r²SCAN with hybrid band edges predicts that an InP channel with a BaO dielectric (remark: a learned potential made the glass; this method failed its lab check) has an electron barrier of 1.563 eV and a hole barrier of 0.804 eV. r²SCAN with HSE06 band edges gives Si(111) covered by Gd5Si3, with Mo segregated at the interface (remark: this method failed its lab check; 4f levels left out) an electron barrier of 0.28 eV and a hole barrier of 0.84 eV. r²SCAN with HSE06 band edges predicts that Si(111) covered by WSi2, with Sb segregated at the interface (remark: this method failed its lab check) has an electron barrier of 0.39 eV and a hole barrier of 0.73 eV. r²SCAN with HSE06 band edges gives SiGe(110) covered by TiSi2 an electron barrier of 0.69 eV and a hole barrier of 0.34 eV. r²SCAN+rVV10 with HSE06 band edges predicts that orthorhombic Ag3Sn(001) on an orthorhombic MgTe2O5(010) substrate (remark: this method failed a lab check: a barrier's change between two metals on one substrate) has an electron barrier of 1.44 eV and a hole barrier of 1.83 eV. r²SCAN with HSE06 band edges predicts that c-BN(110) covered by Mo2C (remark: this method failed its lab check) has an electron barrier of 2.69 eV and a hole barrier of 3.10 eV. r²SCAN+rVV10 with HSE06 band edges gives cubic Pd3Sn(111) on a rhombohedral Al2O3(0001) substrate (remark: this method failed a lab check: a barrier's change between two metals on one substrate) an electron barrier of 5.09 eV and a hole barrier of 3.11 eV. r²SCAN+rVV10 with HSE06 band edges predicts that monolayer WSe2 on TaC(100) (remark: this method failed a lab check: a barrier's change between two contacts, against spectra) has an electron barrier of 0.34 eV and a hole barrier of 1.409 eV.